| compound | symmetry | case | method | remark | top optical phonon [cm-1] |
|---|---|---|---|---|---|
| Rh₂ZnIn | P4/mmm, No. 123 | fixed Rh₂ZnAl cell | DFT-PBEsol | without LO-TO splitting | 265 |
| ScTlSnBr₆ | P312, No. 149 | -1.5% strain applied along the [11̄00] axis | DFT-PBEsol | without LO-TO splitting | 229 |
| PtSeTe | P3̄m1, No. 164 | -1.5% strain applied along the [11̄00] axis | HSE06+D3(BJ) | without LO-TO splitting | 230 |
| InGaS2 | P21/m | +1.6% biaxial strain in the (010) plane | MACE-MPA-0 (machine-learned potential) | without LO-TO splitting | 377 |
| Rh₂Cu₃ | R3̄m, No. 166 | - | DFT-PBEsol | without LO-TO splitting | 259 |
| HfTi₂AlB | P4/mmm, No. 123 | - | DFT (LDA) | without LO-TO splitting | 719 |
| CdGaSbSe | R3m, No. 160 | - | DFT-PBEsol | without LO-TO splitting | 223 |
| Pt₂AgB | P3̄m1, No. 164 | - | DFT-PBEsol | without LO-TO splitting | 517 |
| AlVO4 | F-43m | - | DFT-PBEsol | without LO-TO splitting | 1033 |
| Mg₄RhAg | P4/mmm, No. 123 | - | PET-OMAD-S (machine-learned potential) | without LO-TO splitting | 333 |
| AuSn₂ | R3̄m, No. 166 | - | DFT-HSE06 | doubtful; without LO-TO splitting | 103 |
| Mg₂Zn₃STe₄ | R3m, No. 160 | +1.5% equibiaxial strain in (112̄0), other strain components zero | DFT-PBEsol | without LO-TO splitting | 340 |
| Ca2HgZnS4 | R3m | - | DFT-r2SCAN | without LO-TO splitting | 347 |
| Ag₂Al₂STe₃ | C2, No. 5 | 1.5 GPa | DFT-HSE06 | without LO-TO splitting | 416 |
| Al₅P₂As₃ | Cm, No. 8 | 6 GPa | DFT-HSE06 | without LO-TO splitting | 469 |
| MgSn₅ | P6̄2m, No. 189 | +2.25% strain applied along the [0001] axis | PET-MAD-S 1.6 (machine-learned potential) | without LO-TO splitting | 147 |
| CsRb2MgCl5 | Immm | - | DFT-PBEsol | without LO-TO splitting | 293 |
| Ca₂CdNSb | P4/mmm, No. 123 | - | DFT-r2SCAN | without LO-TO splitting | 467 |
| TaRhPtCu | F4̄3m, No. 216 | - | DFT-HSE06 | without LO-TO splitting | 194 |
| Cu₂SiTe₃ | Cmc2₁, No. 36 | - | SevenNet-0 (machine-learned potential) | without LO-TO splitting | 320 |
| MgYNi₂Ga₂ | P3̄m1, No. 164 | - | PET-OMat-S (machine-learned potential) | without LO-TO splitting | 279 |
| MgAlIn2 | I-4m2 | +3% biaxial strain in the (001) plane | DFT-r2SCAN | without LO-TO splitting | 202 |
| Pb₄PBiO | I4mm, No. 107 | fixed Ba₄PBiO cell | DFT-r2SCAN | without LO-TO splitting | 398 |
| BaAu₂ZnGa | I4̄m2, No. 119 | - | PET-OMat-S (machine-learned potential) | without LO-TO splitting | 145 |
| anti-NiAs-type NbN | - | - | DFT-PBEsol | without LO-TO splitting | 662 |
| La₂PdNiSb₂ | P6̄m2, No. 187 | - | PET-OMat-S (machine-learned potential) | without LO-TO splitting | 199 |
| Ba3Al2MoO9 | P-3m1 | at 6 GPa | DFT-r2SCAN | without LO-TO splitting | 774 |
| Al₄As₃Sb | Pmm2, No. 25 | - | GFN1-xTB (tight binding) | without LO-TO splitting | 358 |
| ZnHfO3 | Amm2 | - | DFT-r2SCAN | doubtful: two programs disagree under PBEsol; without LO-TO splitting | 793 |
| Ga₃Al₂Bi₃Sb₂ | C2, No. 5 | - | DFT-PBEsol | without LO-TO splitting | 292 |
| awaruite (Ni₃Fe) | - | biaxial ε∥ = +1.2%, (001) plane | DFT-HSE06 | without LO-TO splitting | 300 |
| GeSi₆C₇ | I4̄m2, No. 119 | - | GFN1-xTB (tight binding) | without LO-TO splitting | 768 |